Calculated properties

- interstitial O in a stack of amorphous HfO2 between TiN(001) electrodes with 5.2 more O per nm², 9.4 Å from the electrode's outer plane at interface 2, in the amorphous HfO2, 8.6×10¹³ per cm²: LAK (remark: one site in one model) defect charge state with E$_F$ aligned to the electrode Fermi level -2 e, ΔN$_{Bader}$ of the electrode due to the defect (positive for electrons gained) -0.64, atoms-in-molecules (AIM) net charge on the oxygen atom -1.36 e
- interstitial O in a stack of monoclinic ZrO2(010) between TiN(001) electrodes with 5.5 more O per nm², 10.4 Å from the electrode's outer plane at interface 1, in the monoclinic ZrO2, 9.2×10¹³ per cm²: r²SCAN (remark: one site in one model; the defect moves or rebonds away from this site) defect charge state with E$_F$ aligned to the electrode Fermi level -2 e, ΔN$_{Bader}$ of the electrode due to the defect (positive for electrons gained) -0.69, atoms-in-molecules (AIM) net charge on the oxygen atom -1.29 e, d(O–Zr), shortest bond of the O atom 2.03 Å
- W(110)/m-HfO$_2$(010)/W(110) stack with an interstitial H, in monoclinic HfO$_2$, 10.2 Å from the outermost electrode plane at interface 2, 9.4×10¹³ cm⁻²: LAK (remark: one site in one model; another charge is nearly as low) defect charge state with E$_F$ aligned to the electrode Fermi level -1 e, ΔN$_{Bader}$ of the electrode due to the defect (positive for electrons gained) -0.29, atoms-in-molecules (AIM) net charge on the hydrogen atom -0.56 e